trigonal tungsten hemicarbide (No. 162), Ti diffusion via vacancies, on the W sublattice, in a pair with one W vacancy | RPBE on r²SCAN geometries (remark: the same calculation in r2SCAN missed its lab check) | activation energy of diffusion at a fixed vacancy concentration: 3.01 eV
alpha-quartz silicon(IV) oxide, Mg on the Si site complexed with Sn on the Si site, total spin moment of 2 μB in the +2 charge state and 1 μB in the +1 charge state, with a metastable structure in the +1 charge state | HSE (remark: it has rearranged away from the named sites; the same atoms are lower as another defect; a real capture probably passes through an excited state; from an extrapolated curve; such barriers missed their lab check, and real ones can be far lower) | Marcus capture barrier (hole capture at charge +1): 0.17 eV
reaction H2* → 2 H* on Al-terminated θ-CuAl2(001) precovered with 9.6 Cl per nm², surface cell area 1.46 nm² | harmonic transition-state theory on optB88-vdW//rev-vdW-DF2 (remark: the same calculation in rev-vdW-DF2 missed its lab check on clean surfaces' barriers; the surface itself rearranges; the layer has a lower arrangement that the search missed; the saddle has no imaginary mode on a rigid slab; may include a further rebuilding of the surface; DFT didn't follow the whole path) | log10 of the forward rate constant in s⁻¹ (200 °C): -1.5 | log10 of the forward rate constant in s⁻¹ (300 °C): 0.5 | log10 of the forward rate constant in s⁻¹ (400 °C): 1.9 | log10 of the backward rate constant in s⁻¹ (300 °C, per site at unit coverages): -0.1
dipolar dissociation (DD) channel e⁻ + GeOCl → Cl⁻ + [GeO]⁺ + e⁻ (gas phase) | r²SCAN-D4//ωB97X-D3(BJ) (remark: not checked against measurements) | thermochemical threshold energy at 0 K: 9.01 eV
ullmannite-type PdSbS (P213), r2SCAN structure | r²SCAN | mean Fermi velocity: 4.17 ×10⁵ m/s
asymmetric 52.2° grain boundary (3 -4 0)/(2 -11 10) (Σ75) in bcc Mo | r²SCAN | excess volume per area: 0.23 Å | shortest Mo-Mo distance: 2.39 Å
hydrogenated amorphous carbon (a-C:H) with 36% H (modelled as C96H54), one CO molecule, at one cell's bottleneck, in a ring of 17 C atoms, centred 1.63 Å from the nearest atom of the undisturbed glass, closest contact O to H 2.03 Å | r²SCAN on r²SCAN+rVV10 geometries (remark: not checked against measurements; the glass is a bond-switching model; for the intact gas, which may also react with the glass) | barrier to permeation (highest point of the easiest path through the glass, relative to the free gas): 2.01 eV | barrier to diffusion (highest point of the easiest path through the glass, relative to the lowest site): 1.93 eV
monoclinic ScAl7N8 (No. 8), Zr on the Al site, atomically ordered alloy, substitution at the 2a Wyckoff site, 4 neighbouring N atoms, average site–N distance 1.91 Å | r²SCAN | distance from the Zr atom to its nearest neighbour, N (charge 0): 2.06 Å | displacement of the Zr atom from the lattice site (charge 0): 0.16 Å
an O vacancy in amorphous In-Zn oxide (In:Zn = 1:2), 156-atom sample no. 6, Fermi level at the conduction band minimum, against ½O2 | HSE (remark: a learned potential made the glass; not checked against measurements; the highest saddle's energy is only estimated) | lowest formation energy plus long-range migration barrier (charge +2): 3.42 eV
short-circuited NiSi2(001)/wz-AlN(0001)/NiSi2(001) heterostructure with each electrode terminated by its Ni plane, 8 cation monolayers, fluorite-structured NiSi2 epitaxially strained to the film, atomically sharp interfaces, single domain | RPBE on r²SCAN+rVV10 geometries (remark: the same calculation in r2SCAN+rVV10 missed its lab check; an electrode reconstructed; includes any change in the interface's bonding) | change in the electron barrier on polarization switching (pointing away from the electrode minus toward it): 0.68 eV
monolayer SnS in the SnS-type structure, at -1% biaxial strain, in a form with the polar displacement turned along the zigzag axis, on the polar form's lattice | r²SCAN+rVV10 (remark: not checked against measurements) | energy relative to the polar form: 95.27 meV per 4-atom cell
gaseous CH2CHCHO, 10 Pa in 100 Pa of N2 | unimolecular rate theory on r²SCAN-D4//PBE0-D3(BJ) (remark: the same calculation in ωB97M-V missed its lab check on main-group rates; faster routes may be missing) | log10 of an upper bound on the total one-step unimolecular decomposition rate in s⁻¹ (100 °C): -30.8 | log10 of an upper bound on the total one-step unimolecular decomposition rate in s⁻¹ (200 °C): -20.7 | log10 of an upper bound on the total one-step unimolecular decomposition rate in s⁻¹ (300 °C): -14.1 | log10 of an upper bound on the total one-step unimolecular decomposition rate in s⁻¹ (400 °C): -9.6 | temperature at which an upper bound on the total one-step unimolecular decomposition rate reaches 0.01 s⁻¹: 705 °C
gas-phase reaction BF(OH)2 → BF(OH) + OH | a collision-limit estimate on CCSD(T)//PBE0-D3(BJ) (remark: not checked against measurements) | log10 of an upper bound on the high-pressure rate constant in s⁻¹ (200 °C): -49.7 | log10 of an upper bound on the high-pressure rate constant in s⁻¹ (300 °C): -37.8 | log10 of an upper bound on the high-pressure rate constant in s⁻¹ (400 °C): -29.4
Σ9 (114)[1-10] symmetric tilt grain boundary in bcc Nb | RPBE (remark: the same calculation in r2SCAN missed its lab check; a lower structure may exist) | grain boundary energy: 1.175 J/m²
dissociation of adsorbed Al(CH3)2Cl into adsorbed Al(CH3)2 and Cl on Cu(111) | r²SCAN+rVV10//rev-vdW-DF2 (remark: the same calculation in rev-vdW-DF2 missed its lab check) | activation barrier from the adsorbed reactant: 0.25 eV | energy of the transition state relative to the gas-phase reactant: -1.12 eV
zinc-blende carborundum, vacant C site complexed with a H interstitial, 3C polytype, charge 0, spin 1/2, about C2v symmetry, nucleus: C with 4 Si at 1.89 Å, 1.89 Å from the atom with the most spin, mean of 2 alike | r²SCAN on HSE06 geometries (remark: in a test radical the isotropic part was over 25% off the all-electron value) | isotropic ¹³C hyperfine coupling a: 31.1 MHz | axial ¹³C hyperfine coupling b (A∥ = a + 2b): 4.62 MHz